Simulation summary

[HISS] Na5H4F [C2/m], (110) surface, 9.5 Å film: EA = 0.99 eV
[PBEsol+DMFT] CoNi2Zn [R-3m]: highest long-lived on-site d-electron moment in the paramagnetic (PM) phase = 0.946 Bohr magnetons, maximum equal-time d-shell moment = 1.651 Bohr magnetons, mass enhancement m*/m = 2.220
[rVV10] ordered InSe0.5S0.5 [Imm2, No. 44], neutral interstitial H (H_{i}), supercell size: 32 atoms, reference: pure elements: formation energy E_f = 1.22 eV
[HISS+SOC] BeGeN2 (010) surface [Pna21, No. 33], 11.8 Å thick film: ionization potential (IP) = 7.31 eV
[LDA] ScCoGe (10-10) surface [P-62m, No. 189], 16.5 Å thick film: electronic density of states near the Fermi level (within about 0.2 eV) = 0.773 states/eV per atom
[r²SCAN] Ag3Te (100) surface [I4/mmm, No. 139], 8.5 Å thick film: surface formation energy = 0.50 J/m²
[HSE06+D3(BJ)] Ga2Te3Se2 [C2/m, No. 12] (remark: doubtful: the cell and its end members may not have kept one structure): Ga2Se5–Ga2Te5 mixing energy (C2/m endmembers as reference) = -0.854 meV atom⁻¹
[PET-OMat-S (machine-learned potential)] TiTa5NiPt [Pmm2, No. 25]: incompressibility = 191 GPa